Computed values

formula & symmetry & case & method & computed VBM–CBM gap [eV] & expt. \\
\hline
(100) La4SnSe3 surface & I4/mmm & t_film = 9.2 Å & HISS & 0.00 & - \\
(010) Hf6C5O surface & C2/m & t_film = 4.9 Å & DFT-PBEsol & 0.00 & - \\
Sc4CNO2 & I4/mmm & (100) surface, 4.5 Å film & HISS & 0.00 & - \\
LaAsTe & Pnma & - & DFT-HSE06 & 0.44 & - \\
InBiS & C2/m & ultrathin sheet, layer number N = 1 & rVV10 & 0.95 & - \\
aluminum antimonide & P42/mnm & - & DFT-PBEsol & 0.73 & AlSb (F-43m): band gap = 1.58 eV (indirect) \\
(10-10) Zr2Co3Al surface & P63/mmc & t_film = 8.7 Å & DFT-HSE06 & 0.00 & - \\
(100) Ba2MgAsSb surface & Cmc21 & t_film = 9.5 Å & DFT-HSE06 & 1.22 & - \\
Y4AgAl3 & - & (110) film, about 10 Å thick, with Ga for the outermost Al & HISS & 0.00 & - \\
(100) MgCu5 surface & C2/m & t_film = 15.5 Å & SG4 & 0.00 & - \\
(110) WCr5 surface & C2/m & t_film = 11.0 Å & AM05 & 0.00 & - \\
Zr3C & - & slab cut parallel to the (11-20) plane, ~8 Å thick, outermost Zr replaced by Ti & DFT-HSE06 & 0.00 & - \\